Simulation summary

optB88-vdW run on trigonal Pt2Se6Ti (P-3m1, No. 164), neutral Pt_Ti, 36-atom supercell, referenced to the pure elements (remark: doubtful: it includes the strain energy of another functional's geometry) finished: defect formation enthalpy ΔHf = 2.81 eV
rev-vdW-DF2 run on hexagonal MoSeTe (P-6m2, No. 187), neutral V_Se, 24-atom supercell, referenced to the pure elements finished: defect formation enthalpy ΔHf = 3.42 eV
PET-OMAD-S (machine-learned potential) run on super-Cmcm InSb, neutral V_In (site 2 of 2), 24-atom host supercell, In-rich regime finished: defect formation enthalpy ΔHf = 0.63 eV
DFT-r2SCAN run on tetragonal O8Si2TaY (I-4, No. 82), neutral V_Si (site 1 of 2), 24-atom supercell, referenced to the pure elements finished: defect formation enthalpy ΔHf = 13.95 eV
DFT (LDA) run on VMoN2 (P63/mmc), neutral N vacancy, 32-atom cell, from the pure elements finished: defect formation enthalpy ΔHf = 3.04 eV
SevenNet-l3i5 (machine-learned potential) run on trigonal C3Ta2V (P-3m1, No. 164), neutral Ta_V, 24-atom supercell, referenced to the pure elements finished: defect formation enthalpy ΔHf = -0.26 eV
DFT-PBEsol run on olivine-type Al2MgS4, neutral V_Mg, 28-atom supercell, referenced to the pure elements finished: defect formation enthalpy ΔHf = 5.83 eV
DFT-PBEsol run on rhombohedral AlAs4GaIn2 (R3m, No. 160), neutral V_In (site 1 of 2), 32-atom supercell, referenced to the pure elements (remark: doubtful) finished: defect formation enthalpy ΔHf = 2.87 eV
DFT-PBEsol run on tetragonal ordered Mg0.5Zn0.5Ag3 (P4/mmm, No. 123), neutral V_Ag (next to 8 Ag and 4 Zn), 32-atom supercell, referenced to the pure elements finished: defect formation enthalpy ΔHf = 0.78 eV
PET-MAD-S 1.6 (machine-learned potential) run on hexagonal ordered Hf0.5Ti0.5N (P-6m2, No. 187), neutral Ti_Hf, 36-atom supercell, referenced to the pure elements finished: defect formation enthalpy ΔHf = -0.01 eV
revPBE+D3(BJ) run on CdZnSSe (Pmm2), neutral Se-on-S antisite, under +0.75% of biaxial strain in the (100) plane ({100} on the underlying tetragonal axes), 32-atom cell, from the pure elements (remark: doubtful: it includes the strain energy of another functional's geometry) finished: defect formation enthalpy ΔHf = 0.46 eV
DFT-PBEsol run on orthorhombic CuO3Ta (Cmcm, No. 63), neutral V_Cu, 30-atom supercell, referenced to the pure elements (remark: doubtful: it includes the strain energy of another functional's geometry) finished: defect formation enthalpy ΔHf = 0.07 eV
DFT-PBEsol run on tetragonal NbP (I4_1md, No. 109), neutral Li_i, 36-atom host supercell, P-rich regime finished: defect formation enthalpy ΔHf = 0.94 eV
DFT-PBE run on orthorhombic Al5InSb6 (C222, No. 21), neutral V_Al (site 2 of 3), 24-atom supercell, referenced to the pure elements (remark: doubtful: it includes the strain energy of another functional's geometry) finished: defect formation enthalpy ΔHf = 2.29 eV
DFT-PBE run on hexagonal Si3Ta5 (P6_3/mcm, No. 193), neutral V_Si, 32-atom host supercell, Ta-rich regime finished: defect formation enthalpy ΔHf = 2.10 eV
MACE-MPA-0+D3(BJ) (machine-learned potential) run on rhombohedral ClHfN (R-3m, No. 166), neutral Li_i, (0001) biaxial strain ε = +1.6% (indexed on the ordered crystal's axes), 24 atoms per cell, elemental reference states finished: defect formation enthalpy ΔHf = -0.99 eV
DFT-r2SCAN run on HfTi3N4 (R-3m), neutral Ti vacancy (site 1 of 2), 32-atom cell, from the pure elements finished: defect formation enthalpy ΔHf = 3.42 eV
SevenNet-l3i5 (machine-learned potential) run on Co3NiGeSi3 (R3), neutral Ni vacancy, 32-atom cell, from the pure elements finished: defect formation enthalpy ΔHf = 0.92 eV
DFT-PBE run on tetragonal Nb5Se4 (I4/m, No. 87), neutral Nb_i, 27-atom host supercell, Se-rich regime (remark: doubtful: it includes the strain energy of another functional's geometry) finished: defect formation enthalpy ΔHf = 4.59 eV
MACE-MPA-0 (machine-learned potential) run on trigonal HgPt2Se3 (P-3m1, No. 164), neutral V_Pt (6-fold site), 36-atom supercell, referenced to the pure elements finished: defect formation enthalpy ΔHf = 1.12 eV
DFT-PBEsol run on Cd2Zn2S3Se (P3m1), neutral Se vacancy, 32-atom cell, from the pure elements finished: defect formation enthalpy ΔHf = 3.65 eV
MACE-MPA-0 (machine-learned potential) run on o-HfO2 (Pca2_1, No. 29), neutral V_Hf, 24-atom host supercell, O-rich regime finished: defect formation enthalpy ΔHf = 4.83 eV
PET-OMat-S (machine-learned potential) run on Mg3ZnS2Te2 (Cmm2), neutral Te vacancy, 32-atom cell, from the pure elements finished: defect formation enthalpy ΔHf = 2.97 eV
SevenNet-0 (machine-learned potential) run on monoclinic In3N7Sc4 (Cm, No. 8), neutral V_Sc (site 3 of 4), 42-atom supercell, referenced to the pure elements finished: defect formation enthalpy ΔHf = 6.14 eV